DFT results

compound & system & theory & remark & result \\
\hline
aqueous cleavage of the Sn-O bond of Sn(OH)3-OSi(OH)3 (a cluster model of a silicate of Sn) by acid hydrolysis with H3O⁺ & with 3 extra water molecules treated explicitly, 1 mol L⁻¹ etchant, via hydrolysis & ωB97M-V/C-PCM//B3LYP-D4 & this method missed its lab check; includes the metal's uptake of water; the metal may hold too few waters; forms with a further bridge, which can be much lower, were left out & G(reactant complex) − G(separated reactants) at 25 °C -51.8 kJ/mol; free energy change from the separate reactants to the Sn-O bond-breaking transition state at 25 °C 5.9 kJ/mol; ΔG_PC relative to isolated reactants (T = 25 °C) -3.4 kJ/mol \\
W–O bond cleavage in WO2(OH)-OWO2OH (a cluster model of WO3) by OH⁻ in aqueous solution & with 2 extra water molecules treated explicitly, 1 mol L⁻¹ etchant, via hydrolysis & r2SCAN-D4/SMD//B3LYP-D4 & this method missed its lab check; includes the metal's uptake of water; the metal may hold too few waters; forms with a further bridge, which can be much lower, were left out & G(reactant complex) − G(separated reactants) at 25 °C -118.5 kJ/mol; free energy change from the separate reactants to the W-O bond-breaking transition state at 25 °C -99.4 kJ/mol; ΔG_PC relative to isolated reactants (T = 25 °C) -108.6 kJ/mol \\
aqueous Si-Si bond oxidation reaction SiH2(SiH3)-SiH3 + H2SO5 (cluster model of silicon) & extra explicit H2O: 3, etchant: 1 M and preassociated, oxidation: single-step & ωB97M-V/C-PCM//B3LYP-D4 & this method missed its lab check & G(reactant complex) − G(separated reactants) at 25 °C 35.0 kJ/mol; Gibbs energy of the transition state relative to the separated reactants (2 Si-O bonds form, Si-Si breaks, O-O breaks and 2 H transfers, 25 °C) 145.1 kJ/mol; ΔG_PC relative to isolated reactants (T = 25 °C) -468.5 kJ/mol \\
Si-O bond-breaking reaction in wet etching of borosilicate glass (modeled as a SiF3-OB(OH)2 cluster) by aqueous HF2⁻ & 1 M etchant, 3 more waters treated explicitly, associative channel & PBE0-D3(BJ)/SMD//B3LYP-D4 & this method missed its lab check & G(reactant complex) − G(separated reactants) at 25 °C 18.8 kJ/mol; G_rel of the 1st intermediate (adduct, T = 25 °C, referenced to separated reactants) -27.4 kJ/mol; G_rel of the second TS (H transfer and Si–O bond formation, 25 °C, zero at the isolated reactants) -2.4 kJ/mol; G(INT2, adduct) − G(separated reactants) at 25 °C -16.9 kJ/mol; G(TS3, 2 H transfers) − ΣG(isolated reactants) at 25 °C -13.6 kJ/mol; G(INT3, adduct) − G(separated reactants) at 25 °C -14.7 kJ/mol \\
aqueous cleavage of the Si-O bond of Si(OCH3)2(CH2OC(O)(C(CH3)(=CH2)))-OCH3 by OH⁻ & 1 M etchant, 3 more waters treated explicitly, associative channel & LC-ωPBE-D3(BJ)/SMD//B3LYP-D4 & this method missed its lab check & G(reactant complex) − G(separated reactants) at 25 °C 35.4 kJ/mol; ΔG‡(TS1) vs. separated reactants (Si–O formation, 25 °C) 63.1 kJ/mol; Gibbs free energy of the intermediate (adduct) relative to the separated reactants at 25 °C 14.0 kJ/mol; ΔG‡ of TS2 (Si–O scission with 2 H transfers, 25 °C) measured from the separated reactants 45.5 kJ/mol; ΔG_PC relative to isolated reactants (T = 25 °C) -16.3 kJ/mol \\
aqueous hydrolysis of the Si-N bond of Si(NH2)2(OH)-NHSiH3 (Si3N4 cluster model) assisted by ethylenediamine (EDA) & 1 M etchant, 3 more waters treated explicitly, associative channel & LC-ωPBE-D3(BJ)/SMD//B3LYP-D4 & this method missed its lab check & G(reactant complex) − G(separated reactants) at 25 °C 12.0 kJ/mol; free energy of TS1 (Si–O formation with H transfer) relative to the isolated reactants at 25 °C 49.4 kJ/mol; G_rel of the 1st intermediate (adduct, T = 25 °C, referenced to separated reactants) 40.0 kJ/mol; free energy of the hydrogen-transfer transition state TS2 with respect to the isolated reactants at 25 °C 59.9 kJ/mol; G(INT2, adduct) − G(separated reactants) at 25 °C 0.4 kJ/mol; G(TS3, 2 H transfers) − ΣG(isolated reactants) at 25 °C 45.4 kJ/mol \\
Si–O scission (cluster: Si(CH3)(OH)2-OH, model for: low-k SiCOH, etchant: aq. HF with H3O⁺) & associative reaction path, 1 M etchant as a preformed complex, 3 added explicit waters & r2SCAN-D4/SMD//B3LYP-D4 & this method missed its lab check & G(reactant complex) − G(separated reactants) at 25 °C 17.4 kJ/mol; ΔG(separated reactants → TS1) for Si-F formation with 3 H transfers at 25 °C 59.3 kJ/mol; G_rel of the 1st intermediate (adduct, T = 25 °C, referenced to separated reactants) 25.1 kJ/mol; G(INT2, adduct) − G(separated reactants) at 25 °C 24.8 kJ/mol; ΔG_PC relative to isolated reactants (T = 25 °C) -8.2 kJ/mol \\
reaction SiH(GeH3)F-H + F⁻ (Si-H cleavage, aqueous, SiGe cluster model) & 1 M etchant, 3 more waters treated explicitly, associative channel & LC-ωPBE-D3(BJ)/SMD//B3LYP-D4 & this method missed its lab check & G(reactant complex) − G(separated reactants) at 25 °C 42.5 kJ/mol; Gibbs free energy of the intermediate (adduct) relative to the separated reactants at 25 °C 6.3 kJ/mol; Gibbs energy of the second transition state relative to the separated reactants (Si-O forms, Si-H breaks and 2 H transfers, 25 °C) 100.3 kJ/mol; ΔG_PC relative to isolated reactants (T = 25 °C) -73.7 kJ/mol \\
Ge(GeH3)(OH)2-GeH3 + ClO⁻ reaction (aqueous Ge-Ge oxidation, cluster model of Ge) & 3 extra explicit H2O, [etchant] = 1 M, multistep oxidation pathway & LC-ωPBE-D3(BJ)/SMD//B3LYP-D4 & this method missed its lab check & G(reactant complex) − G(separated reactants) at 25 °C 24.7 kJ/mol; ΔG‡(TS1) vs. separated reactants (Ge–O formation, 25 °C) 44.9 kJ/mol; Gibbs free energy of the intermediate (adduct) relative to the separated reactants at 25 °C 46.1 kJ/mol; Gibbs energy of the second transition state relative to the separated reactants (Ge-O forms, Ge-Ge breaks and O-Cl breaks, 25 °C) 113.5 kJ/mol; ΔG_PC relative to isolated reactants (T = 25 °C) -340.9 kJ/mol \\
the aqueous oxidation of the Si-Si bond of Si(GeH3)(SiH3)(OH)-SiH3 (a cluster model of SiGe) by HO2⁻ & 3 further explicit waters, etchant at 1 mol/L, multistep oxidation & PBE0-D3(BJ)/SMD//B3LYP-D4 & this method missed its lab check & G(reactant complex) − G(separated reactants) at 25 °C -20.2 kJ/mol; ΔG‡(TS1) vs. separated reactants (Si–O formation, 25 °C) 23.6 kJ/mol; Gibbs free energy of the intermediate (adduct) relative to the separated reactants at 25 °C 0.1 kJ/mol; TS2 free energy relative to the sum of the isolated reactants (Si-O forms as Si-Si and O-O break with H transfer, T = 25 °C) 8.0 kJ/mol; ΔG_PC relative to isolated reactants (T = 25 °C) -511.0 kJ/mol \\
the aqueous cleavage of the Si-O bond of Si(NH2)3-OSiH3 (a cluster model of silicon oxynitride) by HF2⁻ & 3 further explicit waters, etchant at 1 mol/L, associative path & PBE0-D3(BJ)/SMD//B3LYP-D4 & this method missed its lab check & G(reactant complex) − G(separated reactants) at 25 °C 16.1 kJ/mol; ΔG‡(TS1) vs. separated reactants (Si–F formation, 25 °C) 35.2 kJ/mol; G_rel of the 1st intermediate (adduct, T = 25 °C, referenced to separated reactants) -27.1 kJ/mol; free energy of the second transition state (2 hydrogen transfers) with respect to the isolated reactants at 25 °C 28.7 kJ/mol; G(INT2, adduct) − G(separated reactants) at 25 °C 28.4 kJ/mol; Gibbs energy ΔG at 25 °C of transition state 3 (silicon–oxygen bond cleavage accompanied by hydrogen transfer) referenced to infinitely separated reactants 52.6 kJ/mol \\
the aqueous cleavage of the Si-Si bond of Si(SiH3)2(OH)-SiH3 (a cluster model of silicon) by HF2⁻ & 4 further explicit waters, etchant at 1 mol/L, associative path & PBE0-D3(BJ)/SMD//B3LYP-D4 & this method missed its lab check & G(reactant complex) − G(separated reactants) at 25 °C 16.3 kJ/mol; ΔG(separated reactants → TS1) for Si-F formation with 2 H transfers at 25 °C 55.7 kJ/mol; G_rel of the 1st intermediate (adduct, T = 25 °C, referenced to separated reactants) 46.5 kJ/mol; ΔG(IM2) relative to isolated reactants (bond cleaved, new group on central atom, T = 25 °C) 70.6 kJ/mol; G(TS3, 2 H transfers) − ΣG(isolated reactants) at 25 °C 72.9 kJ/mol; ΔG_PC relative to isolated reactants (T = 25 °C) -55.7 kJ/mol \\